First-principles data

We ran r2SCAN on the point defect $\mathrm{Ce_{In}}$ in cubic ordered In$_{0.25}$Al$_{0.75}$P [P$\bar{4}$3m] (ordered alloy) and found that its nearest-neighbour Ce–P distance, charge state +1 is 2.65 Å, its displacement of Ce from the lattice site in charge state +1 is 0.06 Å, its nearest-neighbour Ce–P distance, charge state 0 is 2.72 Å and its displacement of Ce from the lattice site in charge state 0 is 0.04 Å.